r²SCAN+rVV10 run on tetragonal Co2NiPtGe2Si2 [I4mm] (remark: doubtful) finished: density of states within about 0.4 eV of the Fermi level = 0.500 states/eV per atom
GGA-PBE run on InAl5N3As3 [P3m1], at 6 GPa finished: density of states within about 0.4 eV of the Fermi level = 0.235 states/eV per atom
DFT-LDA run on hexagonal YTaSe2Te2 [P-6m2], at the lattice parameters of YVSe2Te2 finished: density of states within about 0.4 eV of the Fermi level = 0.732 states/eV per atom
DFT-LDA run on Au12Sn3Sb [Pmm2] finished: density of states within about 0.4 eV of the Fermi level = 0.286 states/eV per atom
GGA-PBEsol run on orthorhombic TiTaAl4 [Imma], +2.4% (100) biaxial strain, out-of-plane dimension fixed finished: density of states within about 0.4 eV of the Fermi level = 0.502 states/eV per atom, energy relative to the unstrained cell = 15.93 meV/atom, mean in-plane stress, positive in tension = 6.527 GPa
RPBE run on β-tin Ge [I41/amd] finished: density of states within about 0.4 eV of the Fermi level = 0.386 states/eV per atom
GFN1-xTB (tight binding) run on trigonal As2AlB3N6 [P3m1], at a pressure of 6 GPa finished: density of states within about 0.4 eV of the Fermi level = 0.229 states/eV per atom
WC run on tetragonal Sr2TiRuO6 [P4/mbm], +2% isotropic strain within the (001) plane finished: density of states within about 0.4 eV of the Fermi level = 0.304 states/eV per atom, spin polarisation near the Fermi level = -28.08 %, largest spin moment on one atom = 1.151 μB
revTPSS run on orthorhombic Ta3CN2 [Imm2], Imm2-ordered, unlike-pair fraction 33% finished: density of states within about 0.4 eV of the Fermi level = 0.402 states/eV per atom
SCAN run on HfW2CN2 [P3m1], at 2 GPa finished: density of states within about 0.4 eV of the Fermi level = 0.433 states/eV per atom
GGA-PBEsol run on orthorhombic MoRuN2 [Cmc21] finished: density of states within about 0.4 eV of the Fermi level = 0.615 states/eV per atom
GGA-PBEsol run on orthorhombic LaPdFeGe2 [F222], -2.4% (001) biaxial strain, out-of-plane dimension fixed finished: density of states within about 0.4 eV of the Fermi level = 0.768 states/eV per atom, largest spin moment on one atom = 1.902 μB, energy relative to the unstrained cell = 17.26 meV/atom, mean in-plane stress, positive in tension = -6.493 GPa